Calculated properties

Crystal, Space group, Method, Effective mass of holes m_h along the highest-mass direction [m_0], Hole DOS effective mass [m_0], Effective density of states in the valence band at room temperature [cm⁻³]
rhombohedral CuGeAsS, "R3m, #160", HSE06 with spin–orbit coupling, 1.2, 0.92, 2.2e+19
rhombohedral GeSb2Se4, "R3m, #160", HSE06 with spin–orbit coupling, 0.27, 0.33, 4.8e+18
rhombohedral BiSiTe3, "R-3, #148", HSE06 with spin–orbit coupling, 0.38, 0.27, 3.5e+18
orthorhombic Ba2PdS3, "Immm, #71", HSE06 with spin–orbit coupling, 34, 3.9, 2e+20